Simulation summary

Within DFT-r2SCAN, Y2HfZrSb2 (space group Immm) is found to have a DOS near EF (about ±0.4 eV) of 0.904 states/eV per atom, a maximum zone-centre phonon frequency ω_max of the modelled cell of 211.1 cm-1 and an E_mix (ref. YZrSb and YHfSb, both I4/mmm) of -0.093 meV/atom.